- Cu4Zn [I4/m]: r2SCAN enthalpy of formation -0.1 eV/atom
- AgScO2 [P6_3/mmc]: r2SCAN+rVV10 calculated density 5.63 g cm⁻³, energy relative to competing phases -24 meV atom⁻¹, cohesive energy E_c 5.80 eV/atom
- Hf5C4O [C2/m], (001) surface: r2SCAN E_vac − E_F 3.2 eV
- V6GaSn [Pm-3]: r2SCAN maximum local moment m_max 1.34 μB, spontaneous magnetization 0.00 T, absolute spin polarisation at the Fermi level 0.00 %, energy of the lowest non-ferromagnetic order relative to the ferromagnetic state -39 meV per magnetic atom